Crystal; System; Theory; Remark; log10 of the forward reaction rate per site in s⁻¹ at unit coverages and 200 °C; log10 of the forward reaction rate per site in s⁻¹ at unit coverages and 300 °C; log10 of the forward reaction rate per site in s⁻¹ at unit coverages and 400 °C
the reaction Rh(EtCp)(cod)* + O* → Rh(cyclo[CH2CH2CHCHCH2CHCHCH])(EtCp)* + OH* on Rh(100); cod: 1,5-cyclooctadiene; harmonic transition-state theory on r2SCAN+rVV10//rev-vdW-DF2; "the same calculation in rev-vdW-DF2 missed its lab check on barriers; an adsorbed state has a lower form, perhaps behind a barrier; a lower path, on which other bonds change too, may exist"; -2.2; 0.4; 2.3